Simulation summary

a single Al adatom on monolayer h-BN under 3% of biaxial tension | DFT-PBEsol (remark: the same calculation in r2SCAN+rVV10 missed its lab check on metal adatoms) | E_ads (vs. isolated atom, negative = bound) -0.474 eV
Co₁ on 1.5% biaxially strained (tensile) monolayer WS₂ | DFT-PBEsol (remark: the same calculation in r2SCAN+rVV10 missed its lab check on metal adatoms) | E_ads (vs. isolated atom, negative = bound) -3.208 eV